Within HSE06 on r2SCAN geometries, a Zn atom (bonded to 4 O; 3.55 Å from the defect) at an O vacancy (charge +2; the missing O was bonded to 1 Ga and 2 Zn; nearest metals Ga at 1.8 Å, Zn at 2.1 Å, Zn at 2.5 Å, Zn at 3.2 Å and Zn at 3.6 Å) in a-GaZnO (Ga:Zn = 1:5) (remark: such values missed their lab check; a learned potential made the glass) is found to have a ⁶⁷Zn C_Q of 19.4 MHz.
A Zn atom (bonded to 5 O at 1.94 to 2.15 Å) in a-InZnO (In:Zn = 1:2) (pristine, quenched model 7) was studied in LAK on r2SCAN geometries (remark: such values missed their lab check; a learned potential made the glass), where its ⁶⁷Zn C_Q equals -8.8 MHz.
A Zn atom (bonded to 5 O; 2.35 Å from the defect) at interstitial H (charge -1; as a hydroxyl; nearest metals Zn at 2.2 Å, Zn at 2.4 Å, Zn at 2.4 Å, Zn at 2.4 Å and Zn at 2.7 Å) in amorphous Ga-Zn oxide (Ga:Zn = 1:2) was studied in HSE06 on r2SCAN geometries (remark: such values missed their lab check; a learned potential made the glass; metals trap two of the electrons, and in HSE06 such forms are almost never as stable as charge +1; includes a lasting rearrangement of the glass), where its ⁶⁷Zn C_Q equals -17.4 MHz.
A Zn atom (bonded to 4 O; 3.55 Å from the defect) at an O vacancy (charge 0; the missing O was bonded to 3 Ga; nearest metals Ga at 1.5 Å, Ga at 1.6 Å, Ga at 2.2 Å, Ga at 3.1 Å and Zn at 3.5 Å) in a-GaZnO (Ga:Zn = 5:1) was studied in HSE06 on r2SCAN geometries (remark: such values missed their lab check; a learned potential made the glass), where its ⁶⁷Zn C_Q equals -28.1 MHz.